Calculated properties

Q: What does PET-MAD-S 1.6 (machine-learned potential) give for CuAgHgSnS4 (I-4) (+0.75% equibiaxial strain in (001))?
A: The strain energy per atom is 0.408 meV/atom and the mean in-plane stress σ∥ (positive = tensile) is 0.381 GPa.

Q: What does MACE-MPA-0 (machine-learned potential) give for ordered Mg0.5Zn0.5O (P3m1) (uniaxially strained by +4.5% along [0001], zero transverse strain)?
A: The strain energy per atom is 13.27 meV/atom and the σ (uniaxial, tension positive) is 7.602 GPa.

Task: estimate the DFT (LDA) result for CuAu-type CuInS2 (+3% equibiaxial strain in (110)).
Answer: strain energy per atom 7.845 meV/atom and mean in-plane stress σ∥ (positive = tensile) 2.156 GPa

Task: estimate the DFT-r2SCAN result for Ruddlesden–Popper Sr3Ti2O7 (I4/mmm) (+1.6% biaxial (001) strain at constant perpendicular cell length).
Answer: strain energy per atom 7.294 meV/atom and mean in-plane stress σ∥ (positive = tensile) 5.416 GPa

Q: What does DFT-PBEsol give for InGaN2 (I-42d) (+1% biaxial strain in the (001) plane, other dimensions held)?
A: The strain energy per atom is 2.735 meV/atom and the mean in-plane stress σ∥ (positive = tensile) is 3.354 GPa.

Q: What does DFT-PBEsol give for Y3ScO6 (R-3) (uniaxially strained by +2% along [11-20], zero transverse strain)?
A: The strain energy per atom is 4.439 meV/atom and the σ (uniaxial, tension positive) is 5.064 GPa.

Q: What does DFT-PBEsol give for Ca4AsSbO (I4mm) (-0.8% equibiaxial strain in (100))?
A: The strain energy per atom is 1.232 meV/atom and the mean in-plane stress σ∥ (positive = tensile) is -0.961 GPa.

Task: estimate the HISS result for InGa2BAs4 (R3m) (-2.4% biaxial (0001) strain at constant perpendicular cell length).
Answer: strain energy per atom 15.53 meV/atom and mean in-plane stress σ∥ (positive = tensile) -5.095 GPa

Task: estimate the DFT-PBEsol result for In2Al2P3As (P-4m2) (under uniaxial strain of +3% in the [110] direction).
Answer: strain energy per atom 4.569 meV/atom and σ (uniaxial, tension positive) 2.164 GPa

Q: What does PET-MAD-S 1.6 (machine-learned potential) give for Mo2RuIr5Al4 (I4/mmm) (under uniaxial strain of +1.6% in the [100] direction)?
A: The strain energy per atom is 3.251 meV/atom and the σ (uniaxial, tension positive) is 4.661 GPa.

Q: What does PET-MAD-S 1.6 (machine-learned potential) give for In3GaP2As2 (Amm2) (+1.12% shear strain between [100] and [010])?
A: The strain energy per atom is 0.223 meV/atom and the shearing stress (τ) is 0.236 GPa.

Q: What does r²SCAN+D3(BJ) give for HfSe3 (P21/m) (under uniaxial strain of -0.75% in the [010] direction)?
A: The strain energy per atom is 0.613 meV/atom and the σ (uniaxial, tension positive) is -1.066 GPa.

Q: What does r²SCAN+D3(BJ)-ATM+SOC give for Ba4Hf3O10 (I4/mmm) (sheared by +1.5% between the [100] and [001] axes)?
A: The strain energy per atom is 0.690 meV/atom and the shearing stress (τ) is 0.959 GPa.

Task: estimate the DFT-PBEsol result for zinc-blende HgTe (-1.5% equibiaxial strain in (001)).
Answer: strain energy per atom 2.025 meV/atom and mean in-plane stress σ∥ (positive = tensile) -0.593 GPa

Task: estimate the PET-OMat-S (machine-learned potential) result for M'-LuTaO4 (P2/c) (+1.2% biaxial strain in the (100) plane).
Answer: strain energy per atom 2.017 meV/atom and mean in-plane stress σ∥ (positive = tensile) 2.101 GPa

Task: estimate the MACE-MPA-0 (machine-learned potential) result for LaNiCuGa (R3m) (under uniaxial strain of -3% in the [1-100] direction).
Answer: strain energy per atom 5.306 meV/atom and σ (uniaxial, tension positive) -2.998 GPa

Task: estimate the EAM (force field) result for MoPd3 (R-3m) (+6.75% shear strain between [1-100] and [11-20]).
Answer: strain energy per atom 9.439 meV/atom and shearing stress (τ) 2.983 GPa

Q: What does DFT-r2SCAN give for ZrAuGa (F-43m) (under uniaxial strain of -0.75% in the [001] direction)?
A: The strain energy per atom is 0.391 meV/atom and the σ (uniaxial, tension positive) is -0.789 GPa.

Q: What does MACE-MPA-0 (machine-learned potential) give for β-Al2TiO5 (Cmcm) (under uniaxial strain of -2.4% in the [010] direction)?
A: The strain energy per atom is 5.373 meV/atom and the σ (uniaxial, tension positive) is -6.827 GPa.

Task: estimate the PET-OMat-S (machine-learned potential) result for TiTa3Si2 (Fmm2) (+1.5% biaxial (001) strain at constant perpendicular cell length).
Answer: strain energy per atom 9.406 meV/atom and mean in-plane stress σ∥ (positive = tensile) 6.064 GPa

Task: estimate the DFT-r2SCAN result for In2Al2PAs3 (P-4m2) (-1% equibiaxial strain in (110)).
Answer: strain energy per atom 1.615 meV/atom and mean in-plane stress σ∥ (positive = tensile) -1.052 GPa

Q: What does PET-OMat-S (machine-learned potential) give for InAl3Sb4 (P3m1) (+2% biaxial strain in the (11-20) plane)?
A: The strain energy per atom is 6.982 meV/atom and the mean in-plane stress σ∥ (positive = tensile) is 1.741 GPa.

Q: What does DFT-r2SCAN give for Sc2S2Te (Immm) (+4.5% biaxial (100) strain at constant perpendicular cell length)?
A: The strain energy per atom is 39.44 meV/atom and the mean in-plane stress σ∥ (positive = tensile) is 4.950 GPa.

Q: What does DFT-PBEsol give for TiSi3C4 (P3m1) (under uniaxial strain of +2.4% in the [0001] direction)?
A: The strain energy per atom is 8.102 meV/atom and the σ (uniaxial, tension positive) is 9.887 GPa.